DFT results

Sr3BaH4P4 [Imm2, orthorhombic]
functional: r2SCAN
lowest ω_opt(Γ) (< 0 if imaginary): -366.8 cm^-1
orientationally averaged electronic relative permittivity εr,∞: 5.312
zero-frequency electronic refractive index (directional average): 2.305